According to r2SCAN+rVV10, F on As's site in free-standing monolayer arsenene (buckled honeycomb) has a favored charge state with the Fermi energy at the gap centre of 0.00 e. According to r2SCAN+rVV10, Zr on Mo's site beside an adatom of H in free-standing monolayer 2H-MoSe2 has a favored charge state with the Fermi energy at the gap centre of -1 e. According to dielectric-dependent range-separated hybrid r2SCAN, an adatom of As on free-standing monolayer 2H-WS2 has a favored charge state with the Fermi energy at the gap centre of 0.00 e, a maximum stable charge state of 1 e and a lower limit of the stable charge-state range of -1 e. At the HSE06 level, an isolated Ti adatom on 2% biaxially compressed free-standing monolayer 2H-MoS$_{2}$ (remark: a charge is only barely stable) shows a favored charge state with the Fermi energy at the gap centre of 1 e, a maximum stable charge state of 2 e and a lower limit of the stable charge-state range of -1 e. At the r2SCAN+rVV10 level, a single OH-for-Te substitution in freestanding 1L GaTe shows a favored charge state with the Fermi energy at the gap centre of 0.00 e. At the r2SCAN+rVV10 level, a single F-for-Se substitution in a freestanding 2H-WSe$_{2}$ monolayer strained in plane to ε$_{xx}$ = ε$_{yy}$ = +4% shows a favored charge state with the Fermi energy at the gap centre of 0.00 e. At the dielectric-dependent range-separated hybrid r2SCAN level, an adatom of F on free-standing puckered monolayer GeSe shows a favored charge state with the Fermi energy at the gap centre of -1 e, a maximum stable charge state of 1 e and a lower limit of the stable charge-state range of -1 e. According to r2SCAN+rVV10, Ga on Sn's site beside a vacancy of S in free-standing monolayer 1T-SnS2 has a favored charge state with the Fermi energy at the gap centre of 1 e. At the dielectric-dependent range-separated hybrid r2SCAN level, substrate-free 1L 2H-WTe$_{2}$ with one Cl adatom (remark: a further charge may be stable) shows a favored charge state with the Fermi energy at the gap centre of -1 e, a maximum stable charge state of 1 e and a lower limit of the stable charge-state range of -1 e. According to r2SCAN+rVV10, Mn on B's site in free-standing monolayer h-BN has a favored charge state with the Fermi energy at the gap centre of 0.00 e. According to rev-vdW-DF2, Al_ads on the S surface of free-standing monolayer 2H-WSSe (Janus) has a favored charge state with the Fermi energy at the gap centre of 1 e. According to r2SCAN+rVV10, OH on Sb's site in free-standing monolayer antimonene (buckled honeycomb) has a favored charge state with the Fermi energy at the gap centre of 0.00 e.